Calculated properties

* monoclinic Sr4CrFeO6 (#12), uniaxially strained by -1.6% along [001]: PBEsol (remark: doubtful) V/N 14.0 Å^3/atom
* CrTiSiC3 (P3m1): r2SCAN V/N 11.5 Å^3/atom
* tetragonal C2ZnN2 (#122): rVV10 (remark: doubtful: it relaxed to a cell whose proportions differ from the given one's by over 8%) V/N 19.2 Å^3/atom
* tetragonal TaNb2Mo3 (#139): r2SCAN V/N 16.7 Å^3/atom
* Hf2O (P-3m1): vdW-DF-cx V/N 15.2 Å^3/atom
* monoclinic VRu3O8 (#12), at 5 gigapascals: PBEsol V/N 9.9 Å^3/atom
* monoclinic CuAlSSe (#5): r2SCAN V/N 19.9 Å^3/atom
* LuMg2La (Fm-3m): WC V/N 27.3 Å^3/atom
* tetragonal Hf2ZnAl (#123): r2SCAN+SOC V/N 18.1 Å^3/atom
* hexagonal CsAcS2 (#194): HSEsol V/N 33.8 Å^3/atom
* InGa3Al2As2Sb4 (P1), +1% uniaxial strain along [010]: MACE-MPA-0 (machine-learned potential) V/N 28.7 Å^3/atom
* trigonal Mg4Sn2STe5 (#156): PBEsol V/N 26.3 Å^3/atom